[HSE] wurtzite GaN (space group P63mc), Cd on Ga's site next to Zn on Ga's site, net spin 1 μB at charge -1 and 0 μB at charge -2, in a metastable form at charge -2 (remark: the pair isn't bound at some charges): charge-state transition level (-/2-) referenced to the VBM = 1.26 eV, charge-state transition level (-/2-) under the CBM = 1.95 eV
[r2SCAN+rVV10//rev-vdW-DF2] reaction CH3NH2* → CH3NH* + H* on Al-terminated D023-ZrAl3(110) (remark: not checked against measurements): ΔE_rxn (species adsorbed separately) = -0.81 eV